Computed values

crystal, symmetry, system, theory, remark, result
gas-phase dissociative ionization e⁻ + V(OiPr)2 → V(OiPr)⁺ + OiPr + 2 e⁻, -, -, ωB97M-V//ωB97X-D3(BJ), not checked against measurements, thermochemical onset at 0 K 11.09 eV
clean (110) surface of tungsten, -, "F atom (bonded to 3 W of the surface; one of 2 alike) of reacted ClF3 (split into Cl (on W) and 3 × F (on W)), adsorbed at a surface density of 0.88 × 10¹⁴ per cm²", PBEsol ΔSCF on r2SCAN+rVV10 geometries, not checked against measurements; other products may be lower, ΔEB(F 1s) vs. the mean for inequivalent Cl-bound F in ClF3(g) after adding the work function Φ of the adsorbate-free surface -3.39 eV
clean (111) surface of rhodium, -, "N atom (in C6H18N3Si; bonded to 2 C and Si, and to Rh of the surface; one of 2 alike) of reacted SiH(NMe2)3 (split into C6H18N3Si (on Rh) and H (on Rh)), adsorbed at a surface density of 1.01 × 10¹⁴ per cm²", RPBE ΔSCF on r2SCAN+rVV10 geometries, not checked against measurements; other products may be lower, "ΔEB(N 1s) relative to gas-phase 3DMAS (N bound to 2 C and Si), with Φ of the adsorbate-free surface added to the adsorbate's EB 0.25 eV"
amorphous InGaZnO4 (cooled at 3 K/ps), -, "O atom (neighbours Ga at 1.90 Å (which has 3 O), Zn at 1.95 Å (4 O), Zn at 2.02 Å (4 O), Zn at 2.04 Å (4 O); 2.84 Å from the defect) at an O vacancy (charge +1; the missing O was bonded to 1 Ga and 3 Zn; nearest metals Ga at 1.8 Å, Zn at 2.1 Å, Zn at 2.9 Å, Zn at 3.1 Å and Ga at 3.3 Å)", HSE06 on r2SCAN geometries, a learned potential made the glass; it may ionize in a larger cell; this form is never the stable one in HSE06, s-orbital spin population in the atom's PAW sphere 0.008 electrons; p contribution to the atom's net spin in its projector augmented-wave (PAW) sphere 0.058 electrons
Nb2N, #162, "Al dopant on a Nb site, element-rich limits at μi = μi(pure element) or where a vacancy formation energy reaches zero, other compounds neglected", RPBE on r2SCAN geometries, not checked against measurements, "Al impurity formation energy in the Nb-rich limit, referenced to bulk Al 1.23 eV; Al impurity formation energy in the N-rich limit, referenced to bulk Al 0.01 eV"
Mo, #229, "unsupported 1.18-nm-thick nanosheet with (111) faces, made, 13-atomic-layer-thick film", DFT (r2SCAN), -, separation of atomic planes 1 and 2 from the top after relaxation 0.734 Å; separation of atomic planes 2 and 3 from the top after relaxation 0.725 Å; separation of atomic planes 3 and 4 from the top after relaxation 1.003 Å
amorphous HfO2 with 6.7 OH per nm², -, "methoxo(methyl)bis(methylcyclopentadienyl)hafnium adsorbed on a full inhibitor layer of acetylacetone (enol) (bound by Hacac + OH* → C5H7O2* + H2O; 3.3 per nm²), less one molecule per cell,, 1.19 nm² cell", ωB97M-V//r2SCAN+rVV10, not checked against measurements; one patch of a glass that a learned potential made, molecular adsorption energy (negative if bound) -0.98 eV
"initially bare Si0.5Ge0.5(100), with buckled dimers (p(2×2)), after adsorbing 4.9 F per nm²", -, 1.23 nm² surface cell, HSE06//r2SCAN+rVV10, "a rebuilt layer, which a real surface needn't reach; one random arrangement of the alloy; r2SCAN+rVV10 missed its lab check on level shifts", highest occupied energy level in the top half of the slab with respect to vacuum -6.06 eV; E_LUMO − E_vac for the upper half of the slab -5.30 eV
"monolayer MoS2, with one top S in 16 missing", -, "etch step CCl4(g) → CCl3 (near the surface, with no covalent bond to it) + Cl (on 3 Mo) (CCl4 breaking its C-Cl bond), 1.40 nm² surface cell", r2SCAN+rVV10, the path was followed in a higher electronic state, "zero-point contribution to the reaction energy, referenced to the separated reactants and taken to the product -0.01 eV"
the aqueous cleavage of the Ga-As bond of Ga(OH)2(H2O)-AsH2 (a cluster model of GaAs) by water (helped by NH3), -, "3 further explicit waters, etchant at 1 mol/L, hydrolysis", LC-ωPBE-D3(BJ)/SMD//B3LYP-D4, this method missed its lab check; a structure keeps a stray imaginary mode; includes the metal's uptake of water; the metal may hold too few waters, "Gibbs free energy of the intermediate (bond intact, no new ligand other than water on the metal) relative to the separated reactants at 25 °C 24.0 kJ mol⁻¹"
"AlN(10-10), with one NH2 on each top Al and one H on each top N, after adsorbing 2.2 HF per nm²", -, 0.93 nm² cell, RPBE//r2SCAN+rVV10, -, "ΔV_vac relative to the unmodified surface, referenced to the bulk-like potential in the slab interior 0.24 eV"
aqueous half-reaction [V(H2O)6]³⁺ + e⁻ ⇌ [V(H2O)6]²⁺, -, -, ωB97M-V/SMD//B3LYP-D4 with 12 explicit outer waters, the method's mean absolute error on like measurements is 0.19 V, standard reduction potential E° versus the standard hydrogen electrode -0.19 V
the gas-phase dissociation InMe2(acac) → InMe(acac) + CH3, -, acac: acetylacetonato, r2SCAN-D4//ωB97X-D3(BJ), not checked against measurements, bond dissociation energy (BDE) at 0 K 2.52 eV
amorphous phase of In-Ga-Zn-O with 10:1:1 cation stoichiometry, -, "In atom (with a share of the trapped electrons; neighbours O at 2.06, 2.15, 2.30 and 2.40 Å; H at 1.75 Å; nearest metal Ga at 3.24 Å; 1.75 Å from the defect) at an O vacancy holding one H (charge -1; as H on metal; the missing O was bonded to 3 In; nearest metals Ga at 1.6 Å, In at 2.1 Å, In at 2.1 Å, In at 2.2 Å and In at 3.9 Å)", DFT (r2SCAN), "not checked against measurements; a learned potential made the glass; it may ionize in a larger cell; metals trap two of the electrons, and in HSE06 such forms are almost never as stable as charge +1; without the cell's charged background, about 0.2 eV higher per unit of positive charge; with the core hole its sign may differ", initial-state In 1s core-level binding energy shift relative to the In average in the defect-free film 0.32 eV; defect-induced initial-state shift in the In 1s binding energy of the same atom 0.50 eV
the reaction SiH2N(C(CH3)(NCH(CH3)2))(CH(CH3)2)* → iPr-amd* + SiH2* on Ni/Si-terminated NiSi(111), -, "iPr-amd: N,N'-diisopropylacetamidinate", optB88-vdW//rev-vdW-DF2, not checked against measurements, "energy change of the surface reaction, each species adsorbed on its own -0.41 eV"
bare copper(111), -, "reaction Hf(NMe2)4 → C8H23HfN4* + H* (by C-H scission; Hf(NMe2)4 = tetrakis(dimethylamido)hafnium) at a full inhibitor layer of benzotriazole (bound by benzotriazole → C6H4N3* + ½ H2; 4.7 per nm²), less one molecule per cell,, 1.48 nm² surface unit cell, gas-phase pressure of 10 Pa", transition-state theory on rev-vdW-DF2//r2SCAN+rVV10, "not checked against measurements; the inhibitors move aside, over an unknown barrier; with estimated vibrations", "Arrhenius Ea of the reaction from the adsorbed state at 250 °C 1.57 eV; decadic logarithm of the rate coefficient in s⁻¹ for reaction out of the adsorbed state at 250 °C -5.2; decadic logarithm of the reverse reaction rate constant, k in s⁻¹, at 250 °C 1.4; log10 of the reaction probability per surface collision at 250 °C -20.2"